Simulation summary

optB88-vdW//r2SCAN+rVV10 run on amorphous HfO2 with 6.7 OH per nm², tetraisopropoxohafnium adsorbed on a full inhibitor layer of acetic acid (bound by AcOH + OH* → C2H3O2* + H2O; 6.7 per nm²), less one molecule per cell,, 1.19 nm² cell (remark: not checked against measurements; a better pose may have been missed; crowded by its periodic images; one patch of a glass that a learned potential made) finished: molecular adsorption energy (negative if bound) = -1.24 eV
rev-vdW-DF2//r2SCAN+rVV10 run on (2×1) oxygen-covered W(110) surface (½ ML in threefold sites), reaction MoOCl4 → MoOCl3* + Cl*, surface cell area 1.13 nm² (remark: r2SCAN+rVV10 missed its lab check on barriers; a structure isn't fully relaxed; includes a rearrangement of the surface) finished: energy barrier with respect to the adsorbed state = 0.03 eV
RPBE//r2SCAN+rVV10 run on bare TiN(100), inhibitor layer of CF3C2H4SH (bound by CF3C2H4SH → C3H4SF3* + ½ H2), 1.78 nm² cell (remark: r2SCAN+rVV10 missed its lab check on layers' densities and losses) finished: reaction energy per added molecule from 0 to 0.6 per nm² = -0.34 eV
transition-state theory on rev-vdW-DF2//r2SCAN+rVV10 run on clean Ru(0001) surface, H2O adsorbed on a full inhibitor layer of (diethylamino)trimethylsilane (bound by SiMe3(NEt2) → SiC7H18N* + ½ H2; 1.9 per nm²), 1.57 nm² supercell, gas pressure 10 Pa (remark: r2SCAN+rVV10 missed its lab check on layers' densities and losses; includes a rearrangement of the surface) finished: log10 of the equilibrium fractional coverage by the intact molecule at 250 °C, ignoring reactions = -11.3
transition-state theory on r2SCAN+rVV10 run on α-cristobalite SiO2(101) with 4.9 single silanols per nm², tricarbonyl(trimethylenemethane)ruthenium adsorbed, 1.63 nm² cell, gas at 10 Pa (remark: not checked against measurements) finished: log10 of the equilibrium fractional coverage by the intact molecule at 250 °C, ignoring reactions = -7.9
r2SCAN+rVV10 run on clean Cu(111) surface, reaction Ru(tmm)(CO)3 → Ru(tmm)(CO)2* + CO* (Ru(tmm)(CO)3 = tricarbonyl(trimethylenemethane)ruthenium) at a full inhibitor layer of 1,3-diisopropylimidazol-2-ylidene (bound by IiPr → IiPr*; 1.3 per nm²), surface cell area 1.48 nm² (remark: not checked against measurements; the inhibitors move aside, over an unknown barrier; the top may be a constrained point on the way into the layer) finished: saddle-point energy relative to the isolated reactants = 0.29 eV, inhibitor-induced shift in transition-state energy (inhibited minus uninhibited surface, each at its best site) = 0.91 eV